Q: What does DFT-PBE give for a (110) slab of AlP (thickness ≈ 12 Å, Sb substituted for the outermost P)?
A: The electron affinity is 4.42 eV.

Measurements on CdSe (hexagonal, P63mc) find an electron affinity of 4.95 eV.
Q: What does DFT (r2SCAN) give for the zinc-blende CdSe (110) surface (4.3-Å-thick slab)?
A: The electron affinity is 3.72 eV.